- KAgHgI4 [I-4]: r2SCAN+rVV10 total magnetic moment per atom 0.00 μ_B/atom
- In3S5 [C2]: r²SCAN total magnetic moment per atom 0.00 μ_B/atom
- La8TiP [C2]: r²SCAN total magnetic moment per atom 0.00 μ_B/atom
- SrPtP [P-6m2]: r²SCAN total magnetic moment per atom 0.00 μ_B/atom
- Zn2(BO3)(OH) [P21]: r²SCAN total magnetic moment per atom 0.00 μ_B/atom
- MgH2SO4F2 [P21/m]: r2SCAN+rVV10 total magnetic moment per atom 0.00 μ_B/atom
- LaAcTe2 [R-3m]: r2SCAN+rVV10 total magnetic moment per atom 0.00 μ_B/atom
- ZnFeSn6O8 [F-43m]: r2SCAN+rVV10 total magnetic moment per atom 0.00 μ_B/atom
- PrMg5Bi4 [P-3m1]: r²SCAN (remark: 4f moments left out) total magnetic moment per atom 0.00 μ_B/atom
- Sc4IrPt6Ga6 [Im-3m]: r²SCAN total magnetic moment per atom 0.00 μ_B/atom
- Na2Mn2OSe2 [I4/mmm]: r2SCAN+rVV10 total magnetic moment per atom 0.00 μ_B/atom
- ZrPd2 [I4/mmm]: r²SCAN total magnetic moment per atom 0.00 μ_B/atom